{"compound": "NaCl-type AlSb", "system": "spin polarisation off", "method": "r2SCAN+rVV10", "heat of formation [eV atom⁻¹]": 0.0, "expt.": "AlSb (F-43m): formation enthalpy -50.2 kJ/mol"}
{"compound": "O6SiSr2Ti", "space_group": "P212121, no. 19", "method": "r2SCAN meta-GGA", "heat of formation [eV atom⁻¹]": -3.3}
{"compound": "As2Fe4O9", "space_group": "P321, no. 150", "method": "r2SCAN+U+rVV10", "heat of formation [eV atom⁻¹]": -1.5}
{"compound": "CuNiCoSnS4", "space_group": "P21", "method": "r2SCAN+rVV10", "heat of formation [eV atom⁻¹]": -0.4}
{"compound": "Hf3Na4RbTe14Ti4", "space_group": "P-3m1, no. 164", "method": "r2SCAN meta-GGA", "heat of formation [eV atom⁻¹]": -1.0}
{"compound": "Mo2O7Sr2", "space_group": "R3m, no. 160", "method": "r2SCAN meta-GGA", "heat of formation [eV atom⁻¹]": -2.6}
{"compound": "Au2Mn2O5", "space_group": "R-3m, no. 166", "method": "r2SCAN+U", "heat of formation [eV atom⁻¹]": -1.0}
{"compound": "Ga3Ge2", "space_group": "R-3m, no. 166", "method": "r2SCAN meta-GGA", "heat of formation [eV atom⁻¹]": 0.0}
{"compound": "Mn3Cu4Te", "space_group": "Amm2", "method": "r2SCAN meta-GGA", "heat of formation [eV atom⁻¹]": 0.0}
{"compound": "CuFeGa", "space_group": "Cmcm, no. 63", "method": "r2SCAN meta-GGA", "heat of formation [eV atom⁻¹]": 0.0}
{"compound": "AlCoMn2", "space_group": "F-43m, no. 216", "method": "r2SCAN meta-GGA", "heat of formation [eV atom⁻¹]": -0.3}
{"compound": "Zn2MoTc2N6", "space_group": "P1", "method": "r2SCAN meta-GGA", "heat of formation [eV atom⁻¹]": -0.2}
{"compound": "As3Au5Ge2", "space_group": "P-1, no. 2", "system": "spin polarisation off", "method": "r2SCAN+rVV10", "heat of formation [eV atom⁻¹]": 0.0}
{"compound": "Fe3Rh4", "space_group": "C2/m, no. 12", "method": "r2SCAN meta-GGA", "heat of formation [eV atom⁻¹]": -0.1}
{"compound": "Sr2RuIO6", "space_group": "P21/c", "method": "r2SCAN meta-GGA", "heat of formation [eV atom⁻¹]": -1.8}
{"compound": "YMnB2", "space_group": "Pnma", "method": "r2SCAN meta-GGA", "heat of formation [eV atom⁻¹]": -0.5}
{"compound": "Hf3O5", "space_group": "P-1", "method": "r2SCAN meta-GGA", "heat of formation [eV atom⁻¹]": -3.5}
{"compound": "Co3KO12Ru4", "space_group": "P-1, no. 2", "system": "spin polarisation off", "method": "r2SCAN meta-GGA", "heat of formation [eV atom⁻¹]": -1.1}
{"compound": "Ga3LaO3", "space_group": "P-3, no. 147", "method": "r2SCAN meta-GGA", "heat of formation [eV atom⁻¹]": -1.9}
{"compound": "Cu5InO4", "space_group": "Pbcn, no. 60", "method": "r2SCAN meta-GGA", "heat of formation [eV atom⁻¹]": -0.8}
{"compound": "NbO3Rb", "space_group": "P4mm, no. 99", "method": "r2SCAN meta-GGA", "heat of formation [eV atom⁻¹]": -2.7}
{"compound": "GeNbO", "space_group": "P21, no. 4", "method": "r2SCAN meta-GGA", "heat of formation [eV atom⁻¹]": -1.5}
{"compound": "Au2O5Pb", "space_group": "C2/c, no. 15", "method": "r2SCAN+rVV10", "heat of formation [eV atom⁻¹]": -0.4}
{"compound": "MgScHfTiO6", "space_group": "R3", "method": "r2SCAN meta-GGA", "heat of formation [eV atom⁻¹]": -3.4}
{"compound": "VSbO4", "space_group": "I41md", "method": "r2SCANh", "heat of formation [eV atom⁻¹]": -2.2}
{"compound": "Cu4MoO5", "space_group": "P4mm, no. 99", "system": "spin polarisation off", "method": "r2SCAN meta-GGA", "heat of formation [eV atom⁻¹]": -1.0}
{"compound": "SbSe3", "space_group": "C2, no. 5", "method": "r2SCAN+rVV10", "heat of formation [eV atom⁻¹]": -0.1}
{"compound": "MgSi5", "space_group": "P31m, no. 157", "method": "r2SCAN meta-GGA", "heat of formation [eV atom⁻¹]": 0.0}
{"compound": "AgO2Ti", "space_group": "C2/m, no. 12", "method": "r2SCAN+U", "heat of formation [eV atom⁻¹]": -2.4}
{"compound": "Ca2IN", "space_group": "R-3m, no. 166", "method": "r2SCAN+rVV10", "heat of formation [eV atom⁻¹]": -1.4}
{"compound": "Al3Ir3Mn2", "space_group": "P4/mmm, no. 123", "method": "r2SCAN meta-GGA", "heat of formation [eV atom⁻¹]": -0.8}
{"compound": "CoH2Li2", "space_group": "I4/mmm, no. 139", "method": "r2SCAN+rVV10", "heat of formation [eV atom⁻¹]": -0.2}